{"formula": "CH3* on dmpd-precovered Ru(10-15) (1.2 dmpd/nm²)", "case": "1.69 nm² cell, dmpd: 2,4-dimethylpentadienyl", "xc": "optB88-vdW//rev-vdW-DF2", "remark": "the same calculation in rev-vdW-DF2 missed its lab check on clean surfaces", "adsorption energy (negative if bound) [eV]": -2.50}